DFT results

bare Co(0001), surface Co atom (bonded to 9 Co, and to C of the adsorbate; 0.1 Å above the adsorbate-free surface's top heavy atom; one of 2 alike) beside the adsorbed product of the step Co(C5H5)(CO)* → Co(C5H5)* + CO* (earlier: CoCp(CO)2 dissociates at its bond to CO), coverage 1.19 per nm²
functional: RPBE ΔSCF on r²SCAN+rVV10 geometries
remark: its lab check passed, but had no case like this; its calibration, in a metal, may not carry over; the product may have lower forms; about the mean of a spin-split line
core-level Co 2p3/2 binding energy (from the Fermi level, calibrated to one measured line): 778.67 eV